Formula; System; Method; Remark; Result
Al₀.₂₅Ga₀.₇₅N grown pseudomorphically on GaN(0001); "N vacancy with added O (charge +1; 1.6 Å into the GaN from the interface at the Ga face (0001) of GaN; nearest its centre are O at 0.0 Å, Ga at 2.0 Å and Ga at 2.0 Å) in a stack"; PBEsol on HSE06 geometries; "atoms' shifts narrowly missed their lab check; one small model of the interface; the alloy is an ordered stand-in"; "initial-state Ga 2p binding-energy shift caused by the defect (mean over 4 atoms 2.0 Å from the defect's centre) 0.77 eV; initial-state N 1s binding-energy shift caused by the defect (mean over 12 atoms 3.2 Å from the defect's centre) 0.43 eV"
Si₃N₄ on polar GaN surfaces; "N vacancy (charge -1; 6.0 Å into the GaN from the interface at the N face (000-1) of GaN; nearest its centre are Ga at 1.8 Å, Ga at 1.8 Å and Ga at 1.8 Å) in a stack"; PBEsol on HSE06 geometries; "atoms' shifts narrowly missed their lab check; one small model of the interface"; "initial-state Ga 2p binding-energy shift caused by the defect (one atom 1.8 Å from the defect's centre, the lower in value of 2 sorts there) -0.40 eV; initial-state Ga 2p binding-energy shift caused by the defect (mean over 2 atoms 1.8 Å from the defect's centre, the higher in value of 2 sorts there) -0.30 eV; initial-state Ga 2p binding-energy shift caused by the defect (one atom 1.9 Å from the defect's centre) -0.35 eV; initial-state N 1s binding-energy shift caused by the defect (mean over 2 atoms 3.0 Å from the defect's centre, the lower in value of 2 sorts there) -0.26 eV; initial-state N 1s binding-energy shift caused by the defect (one atom 3.0 Å from the defect's centre, the higher in value of 2 sorts there) -0.19 eV; initial-state N 1s binding-energy shift caused by the defect (mean over 2 atoms 3.1 Å from the defect's centre) -0.30 eV"
amorphous InGaZnO₄ with an amorphous SiO₂ overlayer (model #2); "O vacancy with added Cl (charge +1; 6.4 Å into the amorphous InGaZnO4 from the interface; nearest its centre are Cl at 0.0 Å, Ga at 2.3 Å and Ga at 2.5 Å) in a stack"; PBEsol on HSE06 geometries; "atoms' shifts narrowly missed their lab check; one small model of the interface; includes a wider rearrangement of the stack"; "initial-state Ga 2p binding-energy shift caused by the defect (one atom 3.0 Å from the defect's centre) 0.64 eV; initial-state O 1s binding-energy shift caused by the defect (one atom 3.2 Å from the defect's centre, the 3rd highest in value of 3 sorts there) -0.32 eV; initial-state O 1s binding-energy shift caused by the defect (one atom 3.2 Å from the defect's centre, the 2nd highest in value of 3 sorts there) 0.22 eV; initial-state O 1s binding-energy shift caused by the defect (one atom 3.2 Å from the defect's centre, the highest in value of 3 sorts there) 1.11 eV; initial-state O 1s binding-energy shift caused by the defect (one atom 3.3 Å from the defect's centre) 0.43 eV; initial-state O 1s binding-energy shift caused by the defect (one atom 3.4 Å from the defect's centre, the lower in value of 2 sorts there) 0.09 eV"
amorphous-Al₂O₃/β-Ga₂O₃(-201) stack; "O vacancy (charge 0; 3.1 Å into the β-Ga2O3 from the interface; nearest its centre are Ga at 1.5 Å, Ga at 2.0 Å and Ga at 2.1 Å) in a stack"; PBEsol on HSE06 geometries; "atoms' shifts narrowly missed their lab check; one small model of the interface; the glass has partly ordered"; "initial-state Ga 2p binding-energy shift caused by the defect (one atom 1.5 Å from the defect's centre) -0.09 eV; initial-state Ga 2p binding-energy shift caused by the defect (one atom 2.0 Å from the defect's centre) 0.46 eV; initial-state Ga 2p binding-energy shift caused by the defect (one atom 2.1 Å from the defect's centre) 0.47 eV; initial-state O 1s binding-energy shift caused by the defect (one atom 2.6 Å from the defect's centre) 0.41 eV; initial-state O 1s binding-energy shift caused by the defect (mean over 3 atoms 2.8 Å from the defect's centre) 0.21 eV; initial-state O 1s binding-energy shift caused by the defect (one atom 2.9 Å from the defect's centre, the lower in value of 2 sorts there) -0.22 eV"